VB3 in R-3m by HSE06 => density of states within about 0.2 eV of the Fermi level 0.236 states/eV per atom
Zr2V2C3Si in Imm2, constrained to the Zr2Ta2C3Si lattice by r2SCAN+SOC => density of states within about 0.2 eV of the Fermi level 0.470 states/eV per atom
AuAgCu in I4mm by PBEsol => density of states within about 0.2 eV of the Fermi level 0.289 states/eV per atom, mean Fermi velocity 10.63 10⁵ m/s, shear modulus (Hill average) 34.20 GPa, Young's modulus (Hill average) 95.36 GPa, elastic constant C11 190.9 GPa, elastic constant C12 118.9 GPa
InAuSb2 in Pmm2 by mBEEF (remark: doubtful: the cells may differ in a second way, such as a distortion that only some of them made, so their differences needn't come from the stated change) => density of states within about 0.2 eV of the Fermi level 0.407 states/eV per atom, mean Fermi velocity 9.918 10⁵ m/s
TiMoSe4 in P-6m2 by rVV10 => density of states within about 0.2 eV of the Fermi level 0.312 states/eV per atom
SnSTe in C2/m, biaxial ε_∥ = -0.8%, (100) plane by LDA => density of states within about 0.2 eV of the Fermi level 0.238 states/eV per atom, energy relative to the unstrained cell 0.928 meV/atom, mean in-plane stress, positive in tension -0.738 GPa
ordered LaGe0.5Si0.5 in Amm2 by HSE12 => density of states within about 0.2 eV of the Fermi level 0.580 states/eV per atom, mean Fermi velocity 3.949 10⁵ m/s
HfReS2Te2 in P3m1 by LDA (VWN) => density of states within about 0.2 eV of the Fermi level 0.626 states/eV per atom
TaAu5 in C2/m, 12 GPa by r2SCAN => density of states within about 0.2 eV of the Fermi level 0.405 states/eV per atom
ordered In0.2Ga0.8Bi in I-4m2 by HSE06 => density of states within about 0.2 eV of the Fermi level 0.035 states/eV per atom
Sr2ZnGa3 in Cm by mBEEF => density of states within about 0.2 eV of the Fermi level 0.341 states/eV per atom
NbAg2Au in I4/mmm by PBEsol+SOC => density of states within about 0.2 eV of the Fermi level 0.521 states/eV per atom
WNb3C4 in P-6m2 by r2SCAN => density of states within about 0.2 eV of the Fermi level 0.690 states/eV per atom
MgPdCuSi in F-43m by LDA => density of states within about 0.2 eV of the Fermi level 0.257 states/eV per atom, mean Fermi velocity 9.769 10⁵ m/s
ordered YHfGe0.5Si0.5 in P4mm, constrained to the Y2Ti2GeSi lattice by SCAN => density of states within about 0.2 eV of the Fermi level 0.758 states/eV per atom
V4Mo in R-3m, at 8 GPa by LDA => density of states within about 0.2 eV of the Fermi level 1.327 states/eV per atom
TiCuAl2 in P4/mmm, constrained to the ScCuAl2 lattice by revTPSS => density of states within about 0.2 eV of the Fermi level 0.524 states/eV per atom, mean Fermi velocity 4.293 10⁵ m/s
AuCd5 in P-62m by MS0 => density of states within about 0.2 eV of the Fermi level 0.191 states/eV per atom
ordered LaZr0.5Ti0.5Ge in Immm by PBEsol => density of states within about 0.2 eV of the Fermi level 1.343 states/eV per atom
GaAl2P3 in Immm, constrained to the GaAl2As3 lattice by LDA => density of states within about 0.2 eV of the Fermi level 0.508 states/eV per atom
WHfSi2 in P2_1/m by HSE12s => density of states within about 0.2 eV of the Fermi level 0.183 states/eV per atom
Mo6PtRh in Pm-3 by PBEsol (remark: doubtful) => density of states within about 0.2 eV of the Fermi level 1.114 states/eV per atom
HfNbC in R3m by optB88-vdW => density of states within about 0.2 eV of the Fermi level 0.693 states/eV per atom, mean Fermi velocity 3.642 10⁵ m/s
Ta2Cu3IrAl2 in P4mm by PBEsol => density of states within about 0.2 eV of the Fermi level 0.460 states/eV per atom, shear modulus (Hill average) 91.23 GPa, Young's modulus (Hill average) 235.5 GPa, elastic constant C11 294.9 GPa, elastic constant C12 146.3 GPa, elastic constant C13 146.7 GPa
TiPtCu4 in F-43m, +4.5% [110]/[001] shear strain by BLYP => density of states within about 0.2 eV of the Fermi level 0.361 states/eV per atom
Ca2CdSi in Fm-3m by TM => density of states within about 0.2 eV of the Fermi level 0.322 states/eV per atom, mean Fermi velocity 4.636 10⁵ m/s
Mn2FeSn3 in Cmmm by optB86b-vdW+SOC => density of states within about 0.2 eV of the Fermi level 0.504 states/eV per atom, largest spin moment on one atom 2.178 μB, largest orbital moment on one atom, in size 0.061 μB
MoSi2-type Ti2Pd in I4/mmm, uniaxial strain ∥ [100]: -1.5% by MS1 => density of states within about 0.2 eV of the Fermi level 0.600 states/eV per atom, mean Fermi velocity 4.410 10⁵ m/s, energy relative to the unstrained cell 1.625 meV/atom, uniaxial stress, positive in tension -2.325 GPa
RuAl in P4mm, constrained to the AgAl lattice by HSEsol+SOC (remark: doubtful: a control may not isolate what it is meant to, or may not be quite as described) => density of states within about 0.2 eV of the Fermi level 0.501 states/eV per atom
Rh2PtInB in P4/mmm, constrained to the Rh2NiInB lattice by r2SCAN (remark: doubtful: the average over energy may be far from the value at the Fermi level itself, and can even change the other way) => density of states within about 0.2 eV of the Fermi level 0.183 states/eV per atom
Zr2NbCo2 in Immm, biaxial ε_∥ = +1.2%, (001) plane by rVV10 => density of states within about 0.2 eV of the Fermi level 0.911 states/eV per atom
Pd5SbGe in P4/mmm by r2SCAN => density of states within about 0.2 eV of the Fermi level 0.349 states/eV per atom